tetragonal Zr2IrPdCu2Al2 in P-4m2 was studied in r2SCAN, where its resistivity × MFP, worst axis equals 15.8 ×10⁻¹⁶ Ω m².
tetragonal MgNi2IrB in P4/mmm was studied in r2SCAN, where its resistivity × MFP, worst axis equals 85.2 ×10⁻¹⁶ Ω m².